Computed values

1. SnSSe in #8, +2% uniaxial strain along [010]: PBE+D3(BJ) cell volume per atom 24.2 Å³ per atom